CsLiTe (P-6m2) by MACE-MPA-0 (machine-learned potential) (remark: without LO-TO splitting) => maximum zone-center phonon frequency (no LO-TO splitting) 292 1/cm